Pt<sub>7</sub>Zn in Fm-3m
functional: HISS
remark: doubtful
electronic density of states near the Fermi level (within about 0.2 eV): 0.714 states/eV per atom

SrLaAu<sub>2</sub>P<sub>2</sub> in P-3m1
functional: HSE06
electronic density of states near the Fermi level (within about 0.2 eV): 0.300 states/eV per atom

B2 RhAl in Pm-3m
functional: r2SCAN
electronic density of states near the Fermi level (within about 0.2 eV): 0.261 states/eV per atom
avg. Fermi velocity v<sub>F</sub>: 5.894 10⁵ m/s
unscreened plasma energy averaged over polarisation directions: 4.988 eV
ρ<sub>0λ</sub> averaged over transport directions: 17.33 10⁻¹⁶ Ω m²

B<sub>4</sub>N<sub>3</sub>As in P3m1, +2.4% biaxial strain in the (0001) plane, other dimensions held
functional: HSE06
electronic density of states near the Fermi level (within about 0.2 eV): 0.064 states/eV per atom

Ti<sub>3</sub>Mo<sub>3</sub>IrCu in R3
functional: r2SCAN+SOC
electronic density of states near the Fermi level (within about 0.2 eV): 0.728 states/eV per atom

TiTa2W3 in P-3m1
functional: rev-vdW-DF2
electronic density of states near the Fermi level (within about 0.2 eV): 1.055 states/eV per atom

BaPd<sub>2</sub>Si in R-3m
functional: BEEF-vdW
electronic density of states near the Fermi level (within about 0.2 eV): 0.622 states/eV per atom
avg. Fermi velocity v<sub>F</sub>: 5.475 10⁵ m/s

TaAl in P2<sub>1</sub>3
functional: TM
electronic density of states near the Fermi level (within about 0.2 eV): 0.803 states/eV per atom